Formula; System; Method; Remark; Result
amorphous SiO2; reaction Si-O + CH3OH → Si-OCH3 + H-O of one molecule with one Si-O bond, at one 1.62 Å bond picked as typical, with the attacked Si bonded to 4 O, and the leaving O to 2 Si at an angle of 142° to the bond; r2SCAN+rVV10; "this method missed its lab check on reaction energies; a learned potential made the glass"; reaction energy (from the free gas and the empty glass, negative if favourable) 0.52 eV
adsorbate reaction SiCH3* + H* ⟶ CH4* + Si* on the (111) surface of iridium; -; r2SCAN+rVV10//rev-vdW-DF2; not checked against measurements; reaction energy (each species adsorbed separately) 1.09 eV